Computed values

Compound  Space group  Method  Free-carrier plasma frequency [eV]  Root-mean-square Fermi velocity [×10⁵ m/s]  Product of electrical resistivity ρ and carrier mean free path λ [×10⁻¹⁶ Ω m²]  Plasma frequency along the direction where it is lowest [eV]  Highest plasma frequency ωp in any direction [eV]  Resistivity scaling figure of merit ρλ for the best axis [×10⁻¹⁶ Ω m²]
Au1 Ge1 Pd6 Sr2  C2/m  DFT-r2SCAN  3.67  5.60  21.2  3.17  4.25  16.0